Calculated properties

We ran vdW-DF on a neutral Ag vacancy defect (Vac_{Ag}) in BaAgAlH6 (F-43m) (36-atom cell, from the pure elements) (remark: doubtful: it includes the strain energy of another functional's geometry) and found that its defect formation enthalpy ΔH_f is -0.46 eV.
We ran r2SCAN+D4 on neutral O at an interstitial site (O_{i}) in Au3Ag3Al2 (P-62m) (24-atom cell, from the pure elements) and found that its defect formation enthalpy ΔH_f is -1.80 eV.
When a neutral Ni antisite on the S site (Ni_{S}) in AgNiSO4F (P-1) (32-atom cell, from the pure elements) is calculated with r2SCAN, the defect formation enthalpy ΔH_f is 5.21 eV.
We ran PBEsol on a neutral Al vacancy defect (Vac_{Al}) (next to 6 Al and 6 Ti) in r-TiAl2 (24-atom cell, Ti-rich) and found that its defect formation enthalpy ΔH_f is 1.79 eV.
We ran r2SCAN on neutral interstitial P (P_{i}) in TaNbMo5P7 (P3m1) (42-atom cell, from the pure elements) and found that its defect formation enthalpy ΔH_f is 4.85 eV.
We ran HSE06 on neutral N at an interstitial site (N_{i}) in Sc2Pd2Pb (P4/mbm) (30-atom cell, from the pure elements) (remark: doubtful: it includes the strain energy of another functional's geometry) and found that its defect formation enthalpy ΔH_f is -0.43 eV.
When a neutral Pd antisite on the Fe site (Pd_{Fe}) in TiFePd4 (Cmmm) (36-atom cell, from the pure elements) is calculated with r2SCAN (remark: doubtful), the defect formation enthalpy ΔH_f is -0.56 eV.
When a neutral Pd antisite on the Te site (Pd_{Te}) (next to 1 Pd, 2 Pt and 1 Se) in PtPdTe2Se2 (Pc) (24-atom cell, from the pure elements) is calculated with LDA (remark: doubtful: it includes the strain energy of another functional's geometry), the defect formation enthalpy ΔH_f is 1.51 eV.
When a neutral Pt vacancy (10-fold site) in MoPt2Si3 (Pmc21) (24-atom cell, from the pure elements) is calculated with HSE06 (remark: doubtful: it includes the strain energy of another functional's geometry), the defect formation enthalpy ΔH_f is 3.00 eV.
When neutral interstitial Al (Al_{i}) in ZrTa3Al2C2 (P3m1) (32-atom cell, from the pure elements) is calculated with r2SCAN+SOC, the defect formation enthalpy ΔH_f is 1.23 eV.
We ran LDA on a neutral In vacancy defect (Vac_{In}) (site 5 of 6) in ordered In0.75Ga0.125Al0.125P (R3m) (48-atom cell, from the pure elements) (remark: doubtful: it includes the strain energy of another functional's geometry) and found that its defect formation enthalpy ΔH_f is 4.32 eV.
When a neutral Ir vacancy defect (Vac_{Ir}) (4-fold site) in ScIr6Si4 (P-6m2) (33-atom cell, from the pure elements) is calculated with r2SCAN+rVV10 (remark: doubtful: it includes the strain energy of another functional's geometry), the defect formation enthalpy ΔH_f is 1.71 eV.